r2SCAN+rVV10 run on clean α-Al2O3(0001) surface, surface O atom (bonded to 5 Al; 2.2 Å below the adsorbate-free surface's top heavy atom; one of 3 alike) beside intact adsorbed hexafluorobutadiene, surface coverage 0.73 nm⁻² finished: minimum bond distance r_min(O–Al) = 1.86 Å, longest O–Al bond length = 2.19 Å